Calculated properties

cubic CrGaRuTi (F-43m, #216); r2SCAN; shear modulus 101 GPa; E 256 GPa; Poisson's ratio ν 0.26; density 7.96 g/cm^3; bulk modulus B 181 GPa; universal anisotropy index A^U 0.32
tetragonal Al₂RuZr (P4/mmm, #123); r2SCAN; shear modulus 90.5 GPa; E 225 GPa; Poisson's ratio ν 0.24; density 6.31 g/cm^3; bulk modulus B 146 GPa; universal anisotropy index A^U 0.15
inverse spinel Fe₂NiO₄ (Imma, #74); r2SCAN+U; shear modulus 75.8 GPa; E 202 GPa; Poisson's ratio ν 0.33; density 5.34 g/cm^3; bulk modulus B 198 GPa; universal anisotropy index A^U 0.21; vs measured: Fe2NiO4 (Fd-3m): Young's modulus = 180 GPa, Poisson's ratio = 0.327 (polycrystal, 298 K); Fe2NiO4 (inverse spinel, Fd-3m): density = 5.33 g/cm³ (powder); Fe2NiO4 (spinel, Fd-3m): bulk modulus = 182.3 GPa; Fe2NiO4 (trevorite, Fd-3m): shear modulus = 71.3 GPa (ultrasonic)
Ti4IrAg (P4/mmm); r2SCAN; shear modulus 73.3 GPa; E 189 GPa; Poisson's ratio ν 0.29; density 8.35 g/cm^3; bulk modulus B 146 GPa; universal anisotropy index A^U 0.74
triclinic CaGa₂O₁₂Se₄ (P-1, #2); r2SCAN; shear modulus 35.8 GPa; E 90.7 GPa; Poisson's ratio ν 0.26; density 4.55 g/cm^3; bulk modulus B 61.5 GPa; universal anisotropy index A^U 0.67
Ni2Fe3Sb(PO4)6 (R3); r2SCAN+U; shear modulus 60.8 GPa; E 160 GPa; Poisson's ratio ν 0.32; density 3.73 g/cm^3; bulk modulus B 143 GPa; universal anisotropy index A^U 0.10
tetragonal CCo₂RuZn (P4/mmm, #123); r2SCAN; shear modulus 96.9 GPa; E 253 GPa; Poisson's ratio ν 0.30; density 8.75 g/cm^3; bulk modulus B 214 GPa; universal anisotropy index A^U 0.84
Pd7SnSi2 (I4/mmm); r2SCAN; shear modulus 57.9 GPa; E 156 GPa; Poisson's ratio ν 0.35; density 9.82 g/cm^3; bulk modulus B 172 GPa; universal anisotropy index A^U 0.75
trigonal SSeTa (P-3m1, #164); r2SCAN+rVV10; shear modulus 29.7 GPa; E 74.2 GPa; Poisson's ratio ν 0.25; density 7.73 g/cm^3; bulk modulus B 35.5 GPa; universal anisotropy index A^U 5.9
hexagonal Li₃Sn₄Zn₂ (P6₃/mmc, #194); r2SCAN; shear modulus 29.8 GPa; E 73.5 GPa; Poisson's ratio ν 0.23; density 5.34 g/cm^3; bulk modulus B 46.0 GPa; universal anisotropy index A^U 0.14
CsCl-type GdCd (Pm-3m); r2SCAN; shear modulus 25.3 GPa; E 66.1 GPa; Poisson's ratio ν 0.31; density 8.44 g/cm^3; bulk modulus B 57.4 GPa; universal anisotropy index A^U 2.1
monoclinic Ba₂Zn (C2/m, #12); r2SCAN; shear modulus 5.5 GPa; E 14.3 GPa; Poisson's ratio ν 0.30; density 4.08 g/cm^3; bulk modulus B 12.0 GPa; universal anisotropy index A^U 0.86